## InAg4Sc in P6/mmm, no. 191
DFT-r2SCAN results
absorption of a small sphere in water (400 to 700 nm): 24 μm²/μm³
absorption of a small sphere in water (700 to 1350 nm): 4.3 μm²/μm³

## Cu2PS4 in I-42m
DFT-r2SCAN results
absorption of a small sphere in water (400 to 700 nm): 3.1 μm²/μm³
absorption of a small sphere in water (700 to 1350 nm): 11 μm²/μm³

## TiVWMn in F-43m
DFT-r2SCAN results
absorption of a small sphere in water (400 to 700 nm): 9.1 μm²/μm³
absorption of a small sphere in water (700 to 1350 nm): 4.5 μm²/μm³

## ZnPdNb in Cmcm, no. 63
DFT-r2SCAN results
absorption of a small sphere in water (400 to 700 nm): 16 μm²/μm³
absorption of a small sphere in water (700 to 1350 nm): 3.6 μm²/μm³